IrCuAl (Fmmm)
functional: LDA
density of states N(E) averaged over approximately EF ± 0.2 eV: 0.495 states/eV per atom

TaNb2CN2 (Immm), +1.5% biaxial strain in the (001) plane
functional: PBE
density of states N(E) averaged over approximately EF ± 0.2 eV: 0.453 states/eV per atom
E_strain: 8.456 meV atom⁻¹
mean biaxial stress (tension positive): 8.078 GPa

HgIn (R-3m)
functional: PBE+D4
density of states N(E) averaged over approximately EF ± 0.2 eV: 0.440 states/eV per atom
mean carrier speed at the Fermi energy: 11.95 10⁵ m/s

Pt₅InAl (P4/mmm)
functional: r2SCAN
density of states N(E) averaged over approximately EF ± 0.2 eV: 0.577 states/eV per atom

Ag₂In (R-3m)
functional: r2SCAN
density of states N(E) averaged over approximately EF ± 0.2 eV: 0.296 states/eV per atom
mean carrier speed at the Fermi energy: 12.14 10⁵ m/s

Fe₄STe₃ (Pmm2), +2% biaxial strain in the (100) plane, other dimensions held
functional: BLYP
remark: doubtful: it relaxed to a cell whose proportions differ from the given one's by over 8%
density of states N(E) averaged over approximately EF ± 0.2 eV: 0.882 states/eV per atom
electron spin polarization in an energy window around EF: -9.68 %
largest atomic spin magnetic moment: 2.817 μ_B
E_strain: 18.19 meV atom⁻¹
mean biaxial stress (tension positive): 1.579 GPa

BaSrCoNiO5 (Pmmm), at 4 GPa
functional: LDA
density of states N(E) averaged over approximately EF ± 0.2 eV: 0.755 states/eV per atom
electron spin polarization in an energy window around EF: -73.27 %
largest atomic spin magnetic moment: 1.880 μ_B

SnTe2, sheet
functional: PBEsol
density of states N(E) averaged over approximately EF ± 0.2 eV: 0.504 states/eV per atom